Crystal & Space group & Case & Method & Remark & Density of states N(E) averaged over approximately EF ± 0.2 eV [states/eV per atom] \\
\hline
orthorhombic MgScZr2(110) surface & Pmm2 & film 10.3 angstroms in thickness & HISS & - & 0.871 \\
YSc2Al6 & P6/mmm & (10-10) surface, 6.7 Å film & hybrid DFT (HSE06) & doubtful & 0.490 \\